Simulation summary

We ran DFT-r2SCAN on Ca2ScRh5Ge2 (P4/mbm) and found that its unsigned quadrupole coupling constant (QCC) of Sc is 1.37 MHz, its highest nuclear quadrupole resonance frequency of scandium is 0.294 MHz, its V_zz(Ge) is -1.72 ×10²¹ V/m², its asymmetry parameter η of the Ge EFG tensor is 0.08, its unsigned quadrupole coupling constant (QCC) of Ge is 8.14 MHz and its highest nuclear quadrupole resonance frequency of germanium is 1.36 MHz. We ran r²SCAN+rVV10 on La5S6 (C2/m) and found that its optical reflectivity R at 450 nm is 13 %, its optical reflectivity R at 550 nm is 11 %, its optical reflectivity R at 633 nm is 7 % and its optical reflectivity R at 650 nm is 7 %.